compound & system & theory & remark & out-of-plane zero-field polarization of the structure at the film center [μC cm⁻²] & out-of-plane strain at the film center relative to bulk with the same in-plane lattice parameters [%] & average out-of-plane polar displacement of cations relative to anions in the bulk [angstrom] \\
\hline
a shorted capacitor of tetragonal (P4mm) BaTiO3 (001) between RuO2-ended SrRuO3(001) electrodes & 17 cation planes thick, ending in BaO, cubic perovskite SrRuO3 strained to fit the film, abrupt single-domain model, with Pb in place of all the outermost cations at its top interface, polarized toward the top interface & r2SCAN+rVV10 & not checked against measurements & 22.4 & -1.0 & 0.14 \\